C2H6 adsorbed on bare monoclinic HfO2(-111), coverage 0.76 per nm², intact by r²SCAN+rVV10 => shortest bond from adsorbate H to surface Hf 2.58 Å, largest change in C-H bond length on adsorption 0.006 Å, largest change in C-C bond length on adsorption -0.001 Å